{"formula": "PtU", "sg": "Cmcm", "case": "(001) face, 6.0 Å film", "xc": "PBEsol", "magnetic moment per atom [μB/atom]": 0.77}
{"formula": "Ga4Cu3InO8", "sg": "Pmm2", "case": "neutral Cu-site vacancy (site 2 of 3), 32-atom cell", "xc": "r2SCAN", "average outward relaxation of the first-neighbor shell around the defect [Å]": 0.129, "maximum host-atom displacement [Å]": 0.536}
{"formula": "Au2W5Ta", "sg": "P-4m2", "xc": "HSE12", "theoretical band gap [eV]": 0.00}
{"formula": "Bi2Sb2S3Se3", "sg": "Pmc2_1", "xc": "HSE06+D3(BJ)", "theoretical band gap [eV]": 1.53}
{"formula": "PdKRbBr4", "sg": "Pmmm", "case": "neutral K-site vacancy, 28-atom cell", "xc": "DD-r2SCANH", "remark": "doubtful: the k-mesh, or the interpolation on it, may be too coarse", "theoretical max. energy gap near E_F [eV]": 3.203}
{"formula": "Ni2PdPt", "sg": "R-3m", "xc": "HSE06", "remark": "doubtful: it includes the strain energy of another functional's geometry", "enthalpy of formation [eV atom⁻¹]": -0.30}
{"formula": "GaV3C", "sg": "Cmcm", "xc": "MACE-MPA-0 (machine-learned potential)", "lowest optical phonon frequency at Γ (imaginary shown as negative) [cm⁻¹]": 107.9}
{"formula": "SnAlTiPbO6", "sg": "Pm", "xc": "PBEsol", "mean bond length at the Ti site for 5-fold coordination [Å]": 1.901, "mean bond length at the Al site for 5-fold coordination [Å]": 1.888}
{"formula": "Co2FeMn", "sg": "I-4m2", "case": "Ni atom occupying a Co lattice site (site 2 of 2), 10% Ni", "xc": "PBEsol", "remark": "doubtful", "DOS near E_F (about ±0.4 eV) [states/eV per atom]": 1.183, "spin polarisation near the Fermi level [%]": -22.71, "net magnetic moment of the simulation cell (spin only) [μ_B]": 6.625, "maximum site-projected spin moment [μ_B]": 2.289}
{"formula": "FeMnZrP2", "sg": "I-4m2", "case": "Sc atom occupying a Zr lattice site, 1 in 5", "xc": "PET-MAD-S 1.6 (machine-learned potential)", "substitution energy [eV]": -0.26}
{"formula": "FePt2Ni2", "sg": "R3m", "case": "(11-20) surface, 6.6 Å film", "xc": "r2SCAN+rVV10", "theoretical band gap [eV]": 0.00}
{"formula": "Cu2Si", "sg": "P-62m", "xc": "PBEsol", "enthalpy of formation [eV atom⁻¹]": -0.05}
{"formula": "Al3TiZr2", "sg": "P6_3/mmc", "case": "neutral Zr on the Ti site, 36-atom cell", "xc": "r2SCAN", "average outward relaxation of the first-neighbor shell around the defect [Å]": 0.073, "maximum host-atom displacement [Å]": 0.074}
{"formula": "Au2BaSiSe4", "sg": "I222", "case": "(001) face, 8.2 Å film", "xc": "r2SCAN+rVV10", "remark": "doubtful: it includes the strain energy of another functional's geometry", "γ_surf [J/m2]": 0.42}
{"formula": "Ti2NiO5", "sg": "Cmcm", "case": "(001) face, 14.8 Å film", "xc": "EV93", "EA [eV]": 3.25}
{"formula": "Ca3SrGe2", "sg": "Pmc2_1", "xc": "HSEsol+SOC", "theoretical band gap [eV]": 0.79}